Simulation summary

Compound, Functional, Remark, Refractive index n at λ = 1550 nm
amorphous Ge46In6Se48, r²SCAN with HSE06's shift, a learned potential made the glass, 3.850
a-Sb23Te77 (at.%), r²SCAN with HSE06's shift, a learned potential made the glass, 5.129